GGA-PBE predicts that ordered Be2Zn3Se0.5S1.5Te3 in Pm, no. 6 has a mean Se NN distance of 2.215 angstrom and a mean S NN distance of 2.082 angstrom.
PBE+D3(BJ) gives a N substitutional on S (next to 3 Sn) in ZrSnS2Se2 in P3m1, no. 156 (1 out of 8) (remark: doubtful: the moment doesn't fit the electron count, so bands are partly filled on this k-mesh) a net spin magnetic moment per cell of 0.554 Bohr magnetons and a largest atomic spin magnetic moment of 0.123 Bohr magnetons.
PBE+D3(BJ) gives a 2D form of ordered Hf0.25Zr0.5Ti0.25S2 in Amm2, no. 38 (2-layer slab) (remark: doubtful) an E_vac − E_VBM of 6.41 eV.
PET-MAD-S 1.6 (machine-learned potential) predicts that the (100) face of Nb2GeSe in Imm2, no. 44 (film 6.9 angstroms in thickness) has a surface energy γ of 1.96 J m-2.